First-principles data

intermediate in the oxidative addition reaction Ni(CO)₃ + HBr → NiHBr(CO)₃ in the gas phase, singlet state, after bond formation but before bond cleavage by ωB97X-D3(BJ) → Br-H internuclear distance for the bond broken in going from reactants to products 1.46 Å, Mayer bond order (MBO) of the Br–H bond cleaved during the reaction 0.83, d(Ni–Br) for the bond formed by the reaction 2.71 Å, MBO of the Ni–Br bond that forms in the reaction 0.28, d(Ni–H) for the bond formed by the reaction 1.93 Å, MBO of the Ni–H bond that forms in the reaction 0.12